First-principles data

Crystal, Space group, System, Theory, Result
MnO₈Pd₂Zn₂, C2/m, "(100) slab, top layer Zn, then 4 O", DFT (r2SCAN), outer atoms move out from slab middle (Zn) -0.72 Å
InLaNi₂, Pmma, "(001) slab, top layer In, then La", DFT (r2SCAN), outer atoms move out from slab middle (In) -0.10 Å
E-Al₁₈Cr₂Mg₃, -, "(110) slab, top layer a half layer of MgCr, then 2 Al", DFT (r2SCAN), outer atoms move out from slab middle (Mg) -0.20 Å; outer atoms move out from slab middle (Cr) 0.01 Å
Ca₅Ga₃, I4/mcm, "(101) slab, top layer a half layer of Ca, then Ca and Ga", DFT (r2SCAN), outer atoms move out from slab middle (Ca) -0.18 Å
Hf₂Zn, I4/mmm, "(103) slab, top layer Hf₂Zn, then Hf₂Zn", DFT (r2SCAN), outer atoms move out from slab middle (Hf) -0.06 Å; outer atoms move out from slab middle (Zn) 0.01 Å
SrGa4O7, C2/c, "(31-1) surface, ending in O over GaO", DFT (r2SCAN), outer atoms move out from slab middle (O) 0.04 Å
Fe₁₀Si, C2/m, "(112) slab, top layer Fe₁₀Si, then Fe₁₀Si", DFT (r2SCAN), outer atoms move out from slab middle (Fe) -0.01 Å; outer atoms move out from slab middle (Si) -0.06 Å
alpha-Cu3V2O8, P-1, "(011) surface, ending in Cu over O", DFT (r2SCAN), outer atoms move out from slab middle (Cu) -0.94 Å
Au₅Sn, R32, "(10-11) slab, top layer a half layer of Sn, then Au", DFT (r2SCAN), outer atoms move out from slab middle (Sn) 0.07 Å
hexagonal tungsten bronze-type AlF₃, -, "(010) slab, top layer a half layer of Al, then F", DFT (r2SCAN), outer atoms move out from slab middle (Al) -0.72 Å
O₆Sc₄Sr, Cmcm, "(001) slab, top layer a half layer of SrO, then O", DFT (r2SCAN), outer atoms move out from slab middle (Sr) 0.22 Å; outer atoms move out from slab middle (O) -0.11 Å
KIrF6, R-3, "(02-21) surface, ending in F over half a plane of K and F", DFT (r2SCAN), outer atoms move out from slab middle (F) 0.06 Å